crystal  space group  functional  result
BaZn₂  C2/c, monoclinic  r2SCAN  EFG tensor eigenvalue Vzz for Ba 3.63 ×10²¹ V/m²; EFG asymmetry parameter η at the Ba site 0.13; Ba quadrupolar coupling constant CQ (absolute value) 20.7 MHz; max. NQR freq. (Ba) 10.4 MHz; EFG tensor eigenvalue Vzz for Zn -2.38 ×10²¹ V/m²; EFG asymmetry parameter η at the Zn site 0.66
Y₈C₃Te₂  P-1, triclinic  r2SCAN  Y-4d N(EF) per eV per Y atom 0.69; C-2p N(EF) per eV per C atom 0.082; Te-5s N(EF) per eV per Te atom 0.007; Te-5p N(EF) per eV per Te atom 0.061